Relaxed structures from a DFT study of these cases:
- Fe on Ga's site with added H near the interface of Al2O3 on GaN(0001)
- Fe on Ga's site near the interface of Al2O3 on GaN(0001)

They can include metastable forms and reference structures, such as a clean host or a free molecule. Learned potentials proposed many of the starting structures, and made any amorphous part.

A periodic cell (Al52FeGa74H5N75O79, net moment 4 μB), relaxed in r2SCAN:
286
Lattice="11.4785 0 0 -0.4415 11.47 0 -0.3313 -0.3754 23.6772" pbc="T T T"
N 7.868 5.5 0.031
N 0.8 10.089 0.03
N 8.747 2.46 0.102
N 2.531 4.01 0.068
N 10.959 4.787 0.117
N 6.972 8.554 0.14
N 6.55 0.176 0.215
N 0.341 1.689 0.18
N 4.756 6.265 0.16
N 1.689 7.064 0.241
N 3.913 9.366 0.181
N 10.052 7.834 0.286
N 9.162 10.89 0.278
Ga 5.17 1.487 0.657
Ga 2.163 2.199 0.687
Ga 7.362 3.741 0.666
Ga 4.317 4.469 0.742
Ga 2.552 10.629 0.734
Ga 8.308 0.735 0.843
Ga 10.481 3.011 0.763
Ga 1.23 5.245 0.793
Ga 9.582 6.005 0.797
Ga 6.562 6.751 0.764
Ga 3.487 7.572 0.804
Ga 0.349 8.359 0.827
Ga 5.681 9.832 0.809
Ga 10.974 11.339 0.791
Ga 8.692 9.085 0.878
N 5.202 1.449 2.644
N 2.117 2.211 2.655
N 10.511 2.976 2.713
N 7.407 3.733 2.665
N 4.314 4.492 2.703
N 1.234 5.268 2.735
N 9.621 6.018 2.746
N 6.538 6.789 2.722
N 3.445 7.56 2.739
N 5.666 9.86 2.743
N 2.552 10.627 2.699
N 10.964 11.377 2.733
N 8.298 0.696 2.769
N 0.364 8.335 2.762
N 8.733 9.093 2.798
Ga 3.446 0.953 3.309
Ga 5.651 3.221 3.321
Ga 4.771 6.274 3.349
Ga 3.889 9.352 3.339
Ga 6.518 0.189 3.355
Ga 0.362 1.702 3.35
Ga 8.736 2.489 3.364
Ga 2.555 3.981 3.352
Ga 10.95 4.752 3.383
Ga 7.849 5.502 3.354
Ga 1.682 7.047 3.385
Ga 10.067 7.806 3.384
Ga 6.967 8.569 3.394
Ga 0.805 10.116 3.395
Ga 9.187 10.886 3.39
N 6.527 0.184 5.305
N 3.445 0.964 5.261
N 0.358 1.695 5.307
N 8.751 2.472 5.321
N 5.657 3.234 5.281
N 2.547 3.987 5.312
N 10.951 4.751 5.337
N 7.858 5.519 5.305
N 4.767 6.29 5.303
N 1.675 7.044 5.332
N 10.072 7.81 5.331
N 6.978 8.583 5.335
N 3.898 9.344 5.284
N 0.809 10.112 5.348
N 9.192 10.879 5.335
Ga 5.203 1.46 5.932
Ga 7.418 3.741 5.946
Ga 4.322 4.501 5.918
Ga 6.537 6.794 5.944
Ga 3.44 7.569 5.938
Ga 5.654 9.868 5.944
Ga 2.597 10.645 5.873
Ga -0.08 -0.081 5.988
Ga 8.299 0.682 5.953
Ga 2.113 2.202 5.961
Ga 10.52 2.963 5.979
Ga 1.233 5.264 5.987
Ga 9.619 6.026 5.961
Ga 0.356 8.321 5.986
Ga 8.754 9.09 5.966
N 2.792 10.713 7.798
N 11.344 -0.052 7.922
N 8.277 0.679 7.907
N 5.205 1.481 7.879
N 2.099 2.195 7.927
N 10.524 2.957 7.941
N 7.422 3.741 7.896
N 4.314 4.51 7.864
N 9.593 6.001 7.912
N 6.538 6.807 7.89
N 3.426 7.576 7.892
N 0.322 8.232 7.917
N 8.757 9.082 7.917
N 5.668 9.878 7.893
N 1.224 5.253 7.959
H 1.853 10.44 8.118
Ga 6.508 0.208 8.546
Ga 8.743 2.454 8.538
Ga 5.649 3.25 8.501
Ga 2.571 3.976 8.538
Ga 4.766 6.296 8.483
Ga 6.985 8.605 8.513
Ga 3.925 9.338 8.534
Ga 3.469 0.993 8.58
Ga 0.348 1.662 8.632
Ga 10.908 4.748 8.578
Ga 7.836 5.52 8.557
Ga 1.677 7.055 8.582
Ga 10.034 7.753 8.592
Ga 9.148 10.887 8.582
Fe 0.218 9.915 8.848
N 5.625 3.251 10.429
N 4.774 6.319 10.408
N 6.983 8.663 10.447
N 6.474 0.248 10.495
N 3.392 0.918 10.527
N 8.734 2.449 10.478
N 2.597 3.966 10.502
N 7.803 5.527 10.521
N 3.845 9.373 10.467
N 9.197 10.891 10.542
N 0.338 1.626 10.634
N 10.871 4.737 10.556
N 1.69 7.021 10.569
N 10.056 7.733 10.556
N 0.769 9.992 10.701
Ga 1.221 5.206 11.006
Ga 10.469 2.923 11.142
Ga 7.386 3.714 11.051
Ga 4.372 4.555 11.066
Ga 6.504 6.867 11.071
Ga 3.481 7.585 11.085
Ga 8.768 9.105 11.099
Ga 5.626 9.922 11.058
Ga 8.26 0.672 11.183
Ga 5.138 1.517 11.168
Ga 2.116 2.204 11.201
Ga 2.519 10.603 11.199
Ga 9.523 6.004 11.283
Ga 0.327 8.203 11.307
Ga -0.537 11.281 11.359
H 8.271 0.627 12.717
O 1.099 5.024 12.84
O 6.581 7.389 12.835
O 4.783 1.935 12.943
O 7.314 3.367 12.875
O 4.771 4.778 12.911
O 3.881 7.512 12.886
O 9.075 8.965 12.932
O 5.328 10.002 12.872
O 1.833 2.445 13.041
O 10.392 2.997 13.083
O 9.027 6.127 13.142
O 2.549 10.842 13.091
O 0.214 7.841 13.2
O -0.291 10.741 13.155
Al 5.603 3.307 13.742
Al 8.139 7.673 13.667
Al 0.509 3.582 13.791
Al 5.293 8.391 13.805
Al 8.724 2.899 13.889
Al 4.032 6.069 13.911
Al 4.159 10.905 13.936
Al 0.839 6.366 13.954
Al 10.561 9.202 14.098
Al 1.134 11.139 14.323
Al 2.848 2.397 14.517
O 8.659 1.326 14.754
O -0.291 5.225 14.834
O 2.435 6.191 14.759
Al 9.338 5.734 14.919
O 6.963 8.624 14.856
O 5.539 0.472 15.01
O 4.123 3.593 14.992
O 4.248 9.427 14.969
O 5.08 6.86 15.061
O 9.641 7.625 15.11
O 3.054 0.743 15.216
O 0.433 0.782 15.211
O 6.653 2.975 15.223
O 8.972 4.016 15.186
O 0.715 9.62 15.241
O 9.44 10.245 15.246
Al 10.155 0.503 15.376
O 1.367 3.145 15.354
Al 7.026 1.173 15.591
O 7.527 5.943 15.657
Al 7.951 9.642 15.953
Al 6.498 7.319 16.126
Al 7.457 4.221 16.288
Al 4.502 0.846 16.498
Al 2.432 6.499 16.503
Al 0.63 1.988 16.644
Al -0.152 5.08 16.637
O 7.243 11.095 16.565
Al 4.339 3.963 16.722
Al 4.074 9.167 16.66
O 10.322 1.464 16.841
O 2.598 8.22 16.85
O 0.748 6.527 16.875
Al 0.977 9.083 16.893
O 9.733 5.83 16.965
Al 9.614 7.615 17.026
O 7.963 8.272 17.09
O 6.146 1.451 17.207
O 3.809 2.37 17.28
O 5.328 8.061 17.348
O 5.917 4.525 17.364
O 3.223 5.215 17.411
O 10.766 8.902 17.44
O 0.017 3.573 17.51
O 3.98 10.76 17.461
O 8.499 3.826 17.774
Al 9.542 2.459 18.032
Al 7.136 0.374 18.082
O 1.508 1.406 18.133
O 1.556 9.856 18.473
Al 9.059 5.365 18.698
O 8.486 1.188 18.764
Al 3.295 2.322 18.97
O 9.694 7.227 19.009
Al 5.072 7.681 19.062
Al 10.269 9.307 19.12
Al 1.532 -0.02 19.207
Al 5.89 4.64 19.194
O 5.903 10.798 19.255
O -0.631 11.025 19.308
Al 0.311 3.472 19.382
O 2.137 3.683 19.356
O 10.706 4.964 19.449
Al 2.927 5.325 19.371
O 4.647 6.015 19.415
O 1.67 6.645 19.45
O 3.747 8.815 19.426
O 8.68 10.127 19.351
Al 4.09 10.655 19.36
O 10.556 2.205 19.498
O 3.395 0.605 19.599
Al 1.944 8.449 19.649
Al 9.861 0.504 19.677
O 4.809 3.272 19.666
O 7.532 5.212 19.702
Al -0.197 6.67 19.818
O 6.501 8.096 19.933
Al 7.112 9.69 19.862
O 0.115 8.506 20.08
O 1.581 -0.28 21.135
O 6.735 2.086 21.335
O 0.535 3.622 21.307
O 3.044 5.144 21.298
O 3.98 10.624 21.323
O 9.325 0.631 21.41
O 3.405 2.289 21.545
Al 5.242 2.941 21.548
O 5.807 4.774 21.524
O 2.042 8.649 21.469
O 8.964 3.859 21.573
Al 7.604 5.133 21.645
O 10.789 6.32 21.558
O 7.242 9.76 21.632
Al 3.167 0.46 21.672
O 8.026 6.921 21.719
O 4.833 7.643 21.737
O 10.026 9.264 21.734
Al 0.478 9.592 21.762
Al 8.35 2.135 21.892
Al 2.236 3.647 21.856
Al 10.609 4.52 21.913
Al 6.636 8.069 21.882
Al 4.481 5.898 21.977
Al 3.668 9.004 22.004
Al 9.632 7.527 22.138
Al 8.765 10.479 22.138
H -0.016 1.292 22.836
H 6.258 -0.227 22.871
H 1.351 6.714 22.898
N 3.099 0.514 23.644
N 5.267 2.869 23.638

A periodic cell (Al52FeGa74H5N75O79, net moment 4 μB), relaxed in r2SCAN:
286
Lattice="11.4785 0 0 -0.4415 11.47 0 -0.3313 -0.3754 23.6772" pbc="T T T"
N 7.859 5.502 0.032
N 0.791 10.091 0.026
N 8.738 2.462 0.102
N 2.524 4.011 0.066
N 10.951 4.791 0.114
N 6.961 8.557 0.143
N 6.538 0.176 0.219
N 0.334 1.693 0.175
N 4.748 6.268 0.165
N 1.684 7.064 0.239
N 3.905 9.367 0.181
N 10.041 7.836 0.285
N 9.151 10.892 0.277
Ga 5.159 1.488 0.663
Ga 2.157 2.2 0.687
Ga 7.353 3.742 0.668
Ga 4.309 4.471 0.743
Ga 2.545 10.631 0.731
Ga 8.297 0.737 0.842
Ga 10.473 3.014 0.759
Ga 1.222 5.246 0.791
Ga 9.574 6.007 0.797
Ga 6.554 6.754 0.768
Ga 3.48 7.575 0.811
Ga 0.341 8.357 0.821
Ga 5.669 9.832 0.817
Ga 10.964 11.343 0.783
Ga 8.681 9.086 0.878
N 5.188 1.446 2.65
N 2.114 2.207 2.655
N 10.502 2.977 2.708
N 7.397 3.732 2.666
N 4.308 4.492 2.704
N 1.228 5.265 2.732
N 9.613 6.017 2.745
N 6.532 6.789 2.725
N 3.438 7.563 2.744
N 2.545 10.626 2.691
N 10.953 11.38 2.722
N 8.287 0.697 2.766
N 0.355 8.329 2.752
N 8.723 9.092 2.797
N 5.653 9.858 2.752
Ga 3.434 0.942 3.324
Ga 0.356 1.704 3.34
Ga 5.642 3.217 3.325
Ga 6.508 0.188 3.359
Ga 8.729 2.487 3.362
Ga 2.55 3.978 3.351
Ga 10.944 4.752 3.379
Ga 7.842 5.501 3.354
Ga 4.764 6.274 3.35
Ga 1.674 7.045 3.383
Ga 10.06 7.805 3.379
Ga 6.958 8.57 3.398
Ga 3.872 9.358 3.356
Ga 0.797 10.114 3.376
Ga 9.178 10.886 3.381
N 6.519 0.18 5.308
N 3.429 0.943 5.28
N 0.352 1.702 5.294
N 8.745 2.468 5.319
N 5.648 3.224 5.285
N 2.544 3.981 5.31
N 10.946 4.749 5.333
N 7.852 5.514 5.304
N 4.763 6.287 5.304
N 1.67 7.037 5.329
N 10.064 7.805 5.327
N 6.971 8.584 5.339
N 3.877 9.348 5.303
N 0.788 10.106 5.31
N 9.179 10.878 5.324
Ga 5.189 1.447 5.939
Ga 7.411 3.735 5.944
Ga 4.318 4.497 5.918
Ga 6.535 6.791 5.943
Ga 3.436 7.564 5.94
Ga 5.64 9.866 5.95
Ga 2.562 10.631 5.941
Ga 11.383 -0.073 5.955
Ga 8.29 0.679 5.953
Ga 2.107 2.198 5.961
Ga 10.513 2.963 5.973
Ga 1.229 5.256 5.981
Ga 9.614 6.022 5.959
Ga 0.348 8.313 5.977
Ga 8.751 9.09 5.963
N 11.344 -0.031 7.901
N 8.286 0.667 7.907
N 5.186 1.458 7.886
N 2.101 2.19 7.926
N 10.52 2.96 7.936
N 7.42 3.734 7.894
N 4.318 4.507 7.865
N 9.601 6.008 7.909
N 6.546 6.806 7.889
N 3.433 7.566 7.892
N 0.336 8.236 7.93
N 8.775 9.086 7.915
N 5.653 9.87 7.897
N 2.621 10.65 7.883
N 1.227 5.237 7.954
Fe 0.791 10.11 8.258
Ga 6.511 0.198 8.538
Ga 8.742 2.446 8.529
Ga 5.644 3.233 8.493
Ga 2.579 3.963 8.535
Ga 7.844 5.518 8.549
Ga 4.774 6.295 8.48
Ga 6.992 8.608 8.504
Ga 3.879 9.357 8.52
Ga 3.435 0.931 8.568
Ga 0.35 1.672 8.619
Ga 10.908 4.749 8.569
Ga 1.684 7.037 8.561
Ga 10.066 7.774 8.571
Ga 9.195 10.879 8.563
N 5.639 3.25 10.42
N 4.787 6.313 10.406
N 7.01 8.653 10.44
N 6.495 0.24 10.49
N 3.414 0.923 10.532
N 8.745 2.442 10.472
N 2.612 3.948 10.504
N 7.811 5.519 10.515
N 10.054 7.721 10.532
N 3.883 9.359 10.467
N 9.226 10.876 10.519
N 0.352 1.628 10.631
N 10.88 4.734 10.552
N 1.714 6.985 10.55
Ga 7.396 3.707 11.044
Ga 1.236 5.177 11.002
Ga 5.663 9.91 11.047
Ga 10.474 2.924 11.139
Ga 4.385 4.549 11.061
Ga 6.518 6.861 11.066
Ga 3.495 7.577 11.079
Ga 8.789 9.099 11.091
N 0.844 9.941 11.121
Ga 8.28 0.664 11.168
Ga 5.167 1.521 11.158
Ga 2.133 2.195 11.218
Ga 2.646 10.627 11.215
Ga -0.118 -0.155 11.342
Ga 9.523 5.992 11.275
Ga 0.314 8.09 11.254
H 0.849 9.946 12.154
H 8.32 0.604 12.703
O 1.095 5.028 12.838
O 6.597 7.389 12.83
O 4.821 1.927 12.931
O 7.322 3.37 12.871
O 4.773 4.774 12.909
O 3.89 7.51 12.882
O 9.089 8.979 12.928
O 5.354 9.994 12.865
O 1.831 2.449 13.059
O 10.39 2.999 13.082
O 9.037 6.137 13.136
O 2.586 10.879 13.131
O 0.213 7.841 13.19
O -0.328 10.826 13.215
Al 5.605 3.307 13.737
Al 8.153 7.684 13.664
Al 0.496 3.596 13.794
Al 5.308 8.379 13.801
Al 8.723 2.902 13.89
Al 4.034 6.066 13.909
Al 4.204 10.893 13.933
Al 0.837 6.373 13.952
Al 10.554 9.228 14.116
Al 1.144 11.195 14.385
Al 2.818 2.429 14.557
O 8.645 1.328 14.754
O -0.297 5.234 14.83
O 2.437 6.195 14.753
Al 9.337 5.739 14.917
O 6.969 8.625 14.854
O 5.516 0.487 15.022
O 4.115 3.603 14.998
O 4.276 9.424 14.97
O 5.087 6.855 15.056
O 9.637 7.636 15.108
O 6.646 2.985 15.224
O 8.968 4.021 15.185
O 0.714 9.639 15.244
O 0.423 0.804 15.268
O 3.013 0.786 15.269
O 9.43 10.257 15.267
Al 10.144 0.518 15.39
O 1.34 3.175 15.366
Al 7.012 1.184 15.596
O 7.531 5.949 15.657
Al 7.939 9.649 15.961
Al 6.498 7.321 16.126
Al 7.451 4.231 16.287
Al 4.481 0.863 16.511
Al 2.433 6.514 16.495
Al -0.146 5.097 16.635
O 7.221 11.1 16.568
Al 0.609 2.016 16.673
Al 4.332 3.977 16.729
Al 4.079 9.177 16.66
O 10.291 1.499 16.849
O 2.601 8.233 16.84
O 0.744 6.558 16.85
Al 0.972 9.079 16.894
O 9.735 5.838 16.968
Al 9.608 7.622 17.025
O 7.956 8.276 17.093
O 6.134 1.464 17.212
O 3.797 2.389 17.296
O 5.326 8.063 17.346
O 5.911 4.539 17.366
O 3.212 5.228 17.411
O 10.759 8.909 17.441
O 0.027 3.602 17.523
O 3.974 10.768 17.46
O 8.484 3.842 17.777
Al 7.115 0.378 18.086
Al 9.502 2.466 18.052
O 1.487 1.429 18.16
O 1.547 9.862 18.472
Al 9.052 5.377 18.703
O 8.462 1.19 18.777
Al 3.29 2.335 18.989
O 9.686 7.235 19.011
Al 5.065 7.685 19.061
Al 10.26 9.314 19.121
Al 1.522 -0.013 19.211
Al 5.884 4.649 19.198
O 8.669 10.132 19.349
O 5.891 10.798 19.257
O -0.642 11.033 19.306
Al 0.302 3.477 19.387
O 2.132 3.697 19.368
Al 2.916 5.338 19.374
O 4.638 6.02 19.414
O 1.656 6.654 19.444
O 3.738 8.818 19.42
Al 4.078 10.657 19.362
O 10.534 2.217 19.502
O 10.692 4.971 19.463
O 3.388 0.608 19.597
Al 1.935 8.456 19.649
Al 9.849 0.509 19.68
O 4.807 3.279 19.672
O 7.525 5.221 19.706
Al -0.207 6.678 19.825
O 6.493 8.099 19.933
Al 7.103 9.693 19.863
O 0.107 8.515 20.081
O 1.573 -0.277 21.134
O 6.727 2.089 21.336
O 0.525 3.623 21.309
O 3.033 5.157 21.302
O 3.969 10.625 21.322
O 9.317 0.635 21.412
O 3.395 2.293 21.537
O 5.798 4.78 21.528
O 2.034 8.652 21.468
Al 5.236 2.946 21.552
O 8.953 3.864 21.575
O 10.782 6.329 21.563
O 7.231 9.764 21.632
Al 3.158 0.463 21.672
Al 7.595 5.138 21.651
O 8.016 6.926 21.721
O 4.825 7.647 21.736
O 10.015 9.269 21.732
Al 0.469 9.595 21.762
Al 8.341 2.139 21.894
Al 2.227 3.654 21.853
Al 10.599 4.526 21.909
Al 6.626 8.073 21.884
Al 4.472 5.903 21.983
Al 3.659 9.007 22.007
Al 9.621 7.533 22.14
Al 8.754 10.483 22.139
H -0.02 1.3 22.831
H 6.243 -0.229 22.875
H 1.352 6.714 22.896
N 3.091 0.516 23.64
N 5.257 2.87 23.639

A periodic cell (Al52FeGa74H5N75O79, charge +1, net moment 3 μB), relaxed in r2SCAN:
286
Lattice="11.4785 0 0 -0.4415 11.47 0 -0.3313 -0.3754 23.6772" pbc="T T T"
N 7.858 5.502 0.038
N 0.792 10.091 0.037
N 8.738 2.462 0.109
N 2.523 4.011 0.074
N 10.95 4.79 0.123
N 6.537 0.176 0.229
N 0.334 1.691 0.188
N 4.745 6.269 0.17
N 6.96 8.558 0.151
N 3.902 9.368 0.189
N 1.681 7.066 0.252
N 10.042 7.836 0.295
N 9.153 10.893 0.286
Ga 5.158 1.488 0.665
Ga 2.157 2.2 0.692
Ga 7.351 3.742 0.668
Ga 4.309 4.471 0.745
Ga 2.543 10.632 0.738
Ga 8.298 0.737 0.846
Ga 10.473 3.012 0.763
Ga 1.222 5.246 0.795
Ga 9.572 6.006 0.799
Ga 6.553 6.754 0.768
Ga 3.478 7.577 0.816
Ga 0.34 8.36 0.829
Ga 5.667 9.832 0.822
Ga 10.965 11.34 0.792
Ga 8.68 9.087 0.882
N 5.186 1.446 2.659
N 2.111 2.207 2.667
N 10.502 2.974 2.717
N 7.395 3.732 2.671
N 4.306 4.494 2.711
N 1.226 5.268 2.742
N 6.528 6.79 2.731
N 2.539 10.627 2.708
N 10.954 11.377 2.74
N 8.288 0.695 2.776
N 9.61 6.017 2.752
N 3.433 7.567 2.757
N 0.351 8.333 2.768
N 8.721 9.093 2.808
N 5.646 9.859 2.762
Ga 3.433 0.944 3.329
Ga 0.355 1.702 3.346
Ga 5.64 3.22 3.323
Ga 4.76 6.276 3.35
Ga 6.507 0.19 3.358
Ga 8.726 2.488 3.361
Ga 2.548 3.981 3.35
Ga 10.94 4.751 3.378
Ga 7.837 5.5 3.352
Ga 1.67 7.046 3.387
Ga 10.055 7.803 3.38
Ga 6.953 8.57 3.397
Ga 3.868 9.362 3.362
Ga 0.796 10.113 3.391
Ga 9.178 10.886 3.387
N 6.521 0.183 5.313
N 3.427 0.944 5.296
N 0.352 1.693 5.312
N 8.742 2.468 5.322
N 5.643 3.228 5.288
N 2.539 3.987 5.315
N 10.941 4.745 5.337
N 7.844 5.515 5.308
N 4.755 6.294 5.309
N 1.658 7.043 5.345
N 10.057 7.802 5.338
N 6.963 8.587 5.345
N 3.864 9.36 5.324
N 0.788 10.1 5.348
N 9.188 10.878 5.343
Ga 8.292 0.68 5.948
Ga 5.192 1.453 5.935
Ga 7.407 3.735 5.941
Ga 4.315 4.502 5.916
Ga 6.528 6.793 5.941
Ga 3.429 7.568 5.941
Ga 5.635 9.872 5.946
Ga 2.551 10.642 5.949
Ga -0.084 -0.084 5.964
Ga 2.107 2.207 5.961
Ga 10.51 2.959 5.967
Ga 1.222 5.257 5.977
Ga 9.605 6.015 5.954
Ga 0.333 8.313 5.972
Ga 8.741 9.087 5.96
N -0.031 -0.117 7.939
N 8.315 0.655 7.907
N 5.193 1.456 7.886
N 2.105 2.208 7.929
N 10.529 2.933 7.936
N 7.421 3.729 7.894
N 4.314 4.514 7.864
N 9.598 5.997 7.908
N 6.538 6.81 7.89
N 3.415 7.58 7.896
N 8.759 9.079 7.916
N 5.622 9.884 7.899
N 2.528 10.677 7.924
N 1.212 5.258 7.954
N 0.305 8.3 7.958
Ga 6.521 0.202 8.545
Ga 8.743 2.443 8.534
Ga 5.642 3.24 8.494
Ga 2.577 3.984 8.537
Ga 4.767 6.301 8.482
Ga 6.97 8.61 8.507
Ga 3.863 9.36 8.533
Fe 0.835 10.038 8.496
Ga 3.444 0.968 8.579
Ga 0.372 1.669 8.623
Ga 10.903 4.738 8.573
Ga 7.834 5.516 8.551
Ga 1.679 7.042 8.573
Ga 10.027 7.757 8.582
Ga 9.206 10.854 8.565
N 5.635 3.256 10.419
N 4.781 6.319 10.405
N 7 8.659 10.439
N 6.49 0.246 10.493
N 3.415 0.936 10.531
N 8.742 2.445 10.473
N 2.61 3.958 10.501
N 7.806 5.522 10.515
N 1.71 6.991 10.549
N 10.045 7.721 10.532
N 3.88 9.363 10.467
N 9.209 10.876 10.509
N 0.351 1.645 10.621
N 10.875 4.74 10.55
N 0.828 9.969 10.868
Ga 7.391 3.712 11.046
Ga 1.231 5.179 11.007
Ga 10.466 2.937 11.144
Ga 4.384 4.555 11.067
Ga 6.511 6.864 11.07
Ga 3.495 7.58 11.089
Ga 8.776 9.098 11.098
Ga 5.661 9.916 11.058
Ga 8.269 0.672 11.172
Ga 5.167 1.532 11.166
Ga 2.137 2.208 11.219
Ga 2.658 10.638 11.21
Ga -0.154 -0.113 11.3
Ga 9.514 5.991 11.284
Ga 0.305 8.084 11.251
H 0.757 10.024 11.922
H 8.339 0.586 12.703
O 1.099 5.024 12.836
O 6.594 7.395 12.827
O 4.802 1.935 12.934
O 7.317 3.361 12.866
O 4.779 4.78 12.908
O 3.888 7.515 12.884
O 9.091 8.966 12.92
O 5.341 10.004 12.867
O 1.832 2.447 13.048
O 10.39 3 13.076
O 9.037 6.131 13.137
O -0.244 10.74 13.106
O 2.577 10.85 13.097
O 0.226 7.835 13.165
Al 5.603 3.308 13.744
Al 8.149 7.678 13.669
Al 0.499 3.592 13.8
Al 5.306 8.389 13.809
Al 8.72 2.907 13.892
Al 4.04 6.07 13.912
Al 4.186 10.903 13.943
Al 0.845 6.367 13.954
Al 10.564 9.2 14.106
Al 1.148 11.168 14.352
Al 2.835 2.411 14.539
O 8.647 1.331 14.744
O -0.286 5.224 14.83
O 2.442 6.192 14.752
O 6.971 8.631 14.848
Al 9.344 5.739 14.925
O 5.528 0.49 15.017
O 4.121 3.598 14.99
O 4.269 9.431 14.972
O 5.091 6.866 15.054
O 9.652 7.637 15.098
O 0.41 0.792 15.2
O 3.031 0.751 15.226
O 6.654 2.986 15.221
O 8.973 4.022 15.184
O 0.706 9.624 15.226
O 9.437 10.259 15.221
Al 10.135 0.517 15.389
O 1.357 3.151 15.356
Al 7.022 1.185 15.597
O 7.534 5.954 15.648
Al 7.954 9.652 15.948
Al 6.504 7.327 16.129
Al 7.455 4.234 16.288
Al 4.497 0.855 16.511
Al 2.436 6.513 16.497
Al -0.143 5.098 16.64
O 7.25 11.107 16.563
Al 0.619 2.001 16.651
Al 4.335 3.974 16.724
Al 4.081 9.176 16.664
O 10.31 1.488 16.841
O 0.743 6.565 16.84
O 2.604 8.233 16.832
Al 0.971 9.073 16.886
O 9.736 5.837 16.954
Al 9.615 7.621 17.031
O 7.965 8.28 17.08
O 6.146 1.458 17.211
O 3.804 2.379 17.28
O 5.331 8.064 17.348
O 5.914 4.538 17.36
O 3.212 5.222 17.406
O 10.755 8.92 17.431
O 0.03 3.593 17.512
O 3.979 10.768 17.462
O 8.494 3.839 17.772
Al 9.526 2.468 18.044
Al 7.134 0.377 18.087
O 1.503 1.405 18.123
O 1.547 9.854 18.465
Al 9.054 5.375 18.701
O 8.48 1.194 18.771
Al 3.295 2.329 18.975
O 9.688 7.231 18.997
Al 5.068 7.686 19.064
Al 10.267 9.323 19.116
Al 1.53 -0.018 19.201
Al 5.885 4.647 19.194
O 5.9 10.801 19.257
O -0.635 11.037 19.305
Al 0.306 3.484 19.386
O 2.134 3.687 19.36
O 10.699 4.974 19.449
Al 2.918 5.333 19.375
O 4.639 6.019 19.412
O 1.658 6.651 19.44
O 3.74 8.82 19.422
O 8.675 10.133 19.355
Al 4.087 10.659 19.367
O 10.552 2.216 19.498
O 3.389 0.608 19.598
Al 1.936 8.454 19.65
Al 9.858 0.514 19.686
O 4.807 3.277 19.665
O 7.526 5.219 19.704
Al -0.207 6.679 19.824
O 6.494 8.101 19.938
Al 7.108 9.695 19.87
O 0.104 8.514 20.079
O 1.576 -0.279 21.135
O 6.727 2.089 21.342
O 0.528 3.632 21.31
O 3.035 5.152 21.302
O 3.971 10.626 21.327
O 9.322 0.637 21.417
O 3.399 2.293 21.547
Al 5.235 2.945 21.549
O 5.797 4.778 21.531
O 2.033 8.65 21.471
O 8.955 3.864 21.579
Al 7.595 5.138 21.648
O 10.778 6.326 21.562
O 7.236 9.765 21.64
Al 3.159 0.463 21.674
O 8.016 6.926 21.727
O 4.825 7.647 21.743
O 10.021 9.269 21.744
Al 0.47 9.596 21.765
Al 8.342 2.139 21.897
Al 2.229 3.652 21.858
Al 10.6 4.525 21.917
Al 6.626 8.074 21.888
Al 4.471 5.902 21.985
Al 3.658 9.007 22.011
Al 9.622 7.533 22.146
Al 8.76 10.484 22.144
H -0.02 1.293 22.844
H 6.243 -0.23 22.885
H 1.349 6.718 22.908
N 3.089 0.516 23.649
N 5.257 2.87 23.647
